1. triclinic C10H10CuN6O6 (space group P-1, #2): r2SCAN+rVV10 first-order pressure coefficient of the electronic gap 20.7 meV/GPa, calculated derivative of the band gap with respect to ln V -0.27 eV, calculated hydrostatic deformation potential of the lowest direct gap (dE/d ln V) 1.30 eV, bulk modulus of elasticity 12.9 GPa
2. orthorhombic La2O4 (space group Immm, #71): DFT-r2SCAN first-order pressure coefficient of the electronic gap -4.2 meV/GPa, calculated derivative of the band gap with respect to ln V 0.40 eV, calculated hydrostatic deformation potential of the lowest direct gap (dE/d ln V) 0.40 eV, bulk modulus of elasticity 94.8 GPa
3. C4H9NOS2 (space group P-1): r2SCAN+rVV10 first-order pressure coefficient of the electronic gap -64.2 meV/GPa, calculated derivative of the band gap with respect to ln V 0.78 eV, calculated hydrostatic deformation potential of the lowest direct gap (dE/d ln V) 1.62 eV, bulk modulus of elasticity 12.2 GPa
4. ZnCl2 (space group Pna21): r2SCAN+rVV10 first-order pressure coefficient of the electronic gap -26.5 meV/GPa, calculated derivative of the band gap with respect to ln V 0.41 eV, calculated hydrostatic deformation potential of the lowest direct gap (dE/d ln V) 0.41 eV, bulk modulus of elasticity 15.6 GPa [experiment: ZnCl2 (phase not stated): bulk modulus 15.1 GPa (low-pressure phase)]
5. SrMn3O(PO4)3 (space group P21/m): r2SCAN+U first-order pressure coefficient of the electronic gap 39.2 meV/GPa, calculated derivative of the band gap with respect to ln V -2.88 eV, calculated hydrostatic deformation potential of the lowest direct gap (dE/d ln V) -2.45 eV, logarithmic volume derivative of the magnetic moment 0.13, bulk modulus of elasticity 73.3 GPa
6. orthorhombic CrInMnO4 (space group Imma, #74): r2SCAN+U first-order pressure coefficient of the electronic gap 10.4 meV/GPa, calculated derivative of the band gap with respect to ln V -1.67 eV, calculated hydrostatic deformation potential of the lowest direct gap (dE/d ln V) -1.34 eV, logarithmic volume derivative of the magnetic moment 0.17, bulk modulus of elasticity 162 GPa
7. orthorhombic PbSr2 (space group Pnma, #62): DFT-r2SCAN first-order pressure coefficient of the electronic gap 74.3 meV/GPa, calculated derivative of the band gap with respect to ln V -1.82 eV, calculated hydrostatic deformation potential of the lowest direct gap (dE/d ln V) -1.82 eV, bulk modulus of elasticity 24.5 GPa
8. triclinic C10H6N2O2 (space group P-1, #2): r2SCAN+rVV10 first-order pressure coefficient of the electronic gap -104 meV/GPa, calculated derivative of the band gap with respect to ln V 1.28 eV, calculated hydrostatic deformation potential of the lowest direct gap (dE/d ln V) 0.83 eV, bulk modulus of elasticity 12.4 GPa
9. monoclinic SnBS3 (space group P2_1/c, #14): r2SCAN+rVV10 first-order pressure coefficient of the electronic gap -117 meV/GPa, calculated derivative of the band gap with respect to ln V 2.45 eV, calculated hydrostatic deformation potential of the lowest direct gap (dE/d ln V) 2.12 eV, bulk modulus of elasticity 21.0 GPa
10. monoclinic C10H12F2O2S (space group P2_1, #4): r2SCAN+rVV10 first-order pressure coefficient of the electronic gap -132 meV/GPa, calculated derivative of the band gap with respect to ln V 1.65 eV, calculated hydrostatic deformation potential of the lowest direct gap (dE/d ln V) 1.06 eV, bulk modulus of elasticity 12.5 GPa
11. monoclinic ScYO2Se (space group P2_1/m, #11): DFT-r2SCAN first-order pressure coefficient of the electronic gap 17.5 meV/GPa, calculated derivative of the band gap with respect to ln V -1.43 eV, calculated hydrostatic deformation potential of the lowest direct gap (dE/d ln V) -0.67 eV, bulk modulus of elasticity 82.0 GPa
12. monoclinic C10H11CrNO2 (space group P2_1/m, #11): r2SCAN+rVV10 first-order pressure coefficient of the electronic gap 21.9 meV/GPa, calculated derivative of the band gap with respect to ln V -0.27 eV, calculated hydrostatic deformation potential of the lowest direct gap (dE/d ln V) -0.28 eV, bulk modulus of elasticity 12.3 GPa
13. tetragonal BiGaPt2Hf2 (space group I-42d, #122): DFT-r2SCAN first-order pressure coefficient of the electronic gap 11.6 meV/GPa, calculated derivative of the band gap with respect to ln V -1.65 eV, calculated hydrostatic deformation potential of the lowest direct gap (dE/d ln V) -1.65 eV, bulk modulus of elasticity 142 GPa
14. monoclinic Pt3PdAg2S8 (space group P2/m, #10): DFT-r2SCAN first-order pressure coefficient of the electronic gap 10.7 meV/GPa, calculated derivative of the band gap with respect to ln V -0.95 eV, calculated hydrostatic deformation potential of the lowest direct gap (dE/d ln V) -0.29 eV, bulk modulus of elasticity 88.0 GPa
15. CaPdF5 (space group Immm): DFT-r2SCAN first-order pressure coefficient of the electronic gap -1.0 meV/GPa, calculated derivative of the band gap with respect to ln V 0.08 eV, calculated hydrostatic deformation potential of the lowest direct gap (dE/d ln V) 0.54 eV, logarithmic volume derivative of the magnetic moment 0.94, bulk modulus of elasticity 74.4 GPa
16. orthorhombic NiBaS2 (space group Cmcm, #63): DFT-r2SCAN first-order pressure coefficient of the electronic gap -66.2 meV/GPa, calculated derivative of the band gap with respect to ln V 3.21 eV, calculated hydrostatic deformation potential of the lowest direct gap (dE/d ln V) 3.21 eV, bulk modulus of elasticity 48.4 GPa
17. Ag2SiF6 (space group C2/m): DFT-r2SCAN first-order pressure coefficient of the electronic gap -54.2 meV/GPa, calculated derivative of the band gap with respect to ln V 1.31 eV, calculated hydrostatic deformation potential of the lowest direct gap (dE/d ln V) 1.34 eV, bulk modulus of elasticity 24.2 GPa
18. orthorhombic AlLi3GeO5 (space group Pna2_1, #33): DFT-r2SCAN first-order pressure coefficient of the electronic gap 43.4 meV/GPa, calculated derivative of the band gap with respect to ln V -3.70 eV, calculated hydrostatic deformation potential of the lowest direct gap (dE/d ln V) -2.85 eV, bulk modulus of elasticity 85.2 GPa
19. monoclinic Hg2O4N (space group P2_1/c, #14): r2SCAN+rVV10 first-order pressure coefficient of the electronic gap -42.3 meV/GPa, calculated derivative of the band gap with respect to ln V 1.59 eV, calculated hydrostatic deformation potential of the lowest direct gap (dE/d ln V) 1.59 eV, bulk modulus of elasticity 37.6 GPa
20. trigonal C8H5F3N2 (space group P3_2, #145): r2SCAN+rVV10 first-order pressure coefficient of the electronic gap -117 meV/GPa, calculated derivative of the band gap with respect to ln V 1.34 eV, calculated hydrostatic deformation potential of the lowest direct gap (dE/d ln V) 1.34 eV, bulk modulus of elasticity 11.4 GPa
21. NaCrP2S6 (space group P21/c): DFT-r2SCAN first-order pressure coefficient of the electronic gap -66.6 meV/GPa, calculated derivative of the band gap with respect to ln V 0.74 eV, calculated hydrostatic deformation potential of the lowest direct gap (dE/d ln V) 0.73 eV, logarithmic volume derivative of the magnetic moment 0.06, bulk modulus of elasticity 11.1 GPa
22. C12H12Br2CdN2 (space group C2/c): r2SCAN+rVV10 first-order pressure coefficient of the electronic gap -43.2 meV/GPa, calculated derivative of the band gap with respect to ln V 0.69 eV, calculated hydrostatic deformation potential of the lowest direct gap (dE/d ln V) 0.53 eV, bulk modulus of elasticity 16.0 GPa
23. FrCl (space group Pm-3m): r2SCAN+rVV10 first-order pressure coefficient of the electronic gap 210 meV/GPa, calculated derivative of the band gap with respect to ln V -4.38 eV, calculated hydrostatic deformation potential of the lowest direct gap (dE/d ln V) -4.38 eV, bulk modulus of elasticity 20.8 GPa
24. In2SeS (space group P3m1): r2SCAN+rVV10 first-order pressure coefficient of the electronic gap -56.5 meV/GPa, calculated derivative of the band gap with respect to ln V 0.84 eV, calculated hydrostatic deformation potential of the lowest direct gap (dE/d ln V) 1.15 eV, bulk modulus of elasticity 14.9 GPa
25. monoclinic HfCu2Sr2S5 (space group C2/m, #12): DFT-r2SCAN first-order pressure coefficient of the electronic gap -37.1 meV/GPa, calculated derivative of the band gap with respect to ln V 2.31 eV, calculated hydrostatic deformation potential of the lowest direct gap (dE/d ln V) 1.58 eV, bulk modulus of elasticity 62.2 GPa
26. rhombohedral Al12Bi2Ba6O27 (space group R3, #146): DFT-r2SCAN first-order pressure coefficient of the electronic gap 20.8 meV/GPa, calculated derivative of the band gap with respect to ln V -1.83 eV, calculated hydrostatic deformation potential of the lowest direct gap (dE/d ln V) -1.78 eV, bulk modulus of elasticity 87.9 GPa
27. Ag6ZnF8 (space group R-3): DFT-r2SCAN first-order pressure coefficient of the electronic gap -14.5 meV/GPa, calculated derivative of the band gap with respect to ln V 1.12 eV, calculated hydrostatic deformation potential of the lowest direct gap (dE/d ln V) 1.06 eV, bulk modulus of elasticity 77.3 GPa
28. orthorhombic PbO (space group Aem2, #39): r2SCAN+rVV10 first-order pressure coefficient of the electronic gap -67.4 meV/GPa, calculated derivative of the band gap with respect to ln V 1.88 eV, calculated hydrostatic deformation potential of the lowest direct gap (dE/d ln V) 2.85 eV, bulk modulus of elasticity 27.9 GPa [experiment: PbO (phase not stated): bulk modulus 23.1 GPa]
29. tetragonal Al7Sr6O16F (space group I-42d, #122): DFT-r2SCAN first-order pressure coefficient of the electronic gap 19.5 meV/GPa, calculated derivative of the band gap with respect to ln V -2.08 eV, calculated hydrostatic deformation potential of the lowest direct gap (dE/d ln V) -2.08 eV, bulk modulus of elasticity 106 GPa
30. tetragonal Ag5CaF8 (space group I-4, #82): DFT-r2SCAN first-order pressure coefficient of the electronic gap 7.8 meV/GPa, calculated derivative of the band gap with respect to ln V -0.44 eV, logarithmic volume derivative of the magnetic moment 0.06, bulk modulus of elasticity 56.8 GPa
31. orthorhombic MgXe2F16As2 (space group Pbam, #55): r2SCAN+rVV10 first-order pressure coefficient of the electronic gap -40.0 meV/GPa, calculated derivative of the band gap with respect to ln V 0.55 eV, calculated hydrostatic deformation potential of the lowest direct gap (dE/d ln V) 0.60 eV, bulk modulus of elasticity 13.8 GPa
32. tetragonal MnBa3O5 (space group I4/mcm, #140): r2SCAN+U first-order pressure coefficient of the electronic gap -4.3 meV/GPa, calculated derivative of the band gap with respect to ln V 0.34 eV, calculated hydrostatic deformation potential of the lowest direct gap (dE/d ln V) 0.51 eV, logarithmic volume derivative of the magnetic moment 0.17, bulk modulus of elasticity 78.7 GPa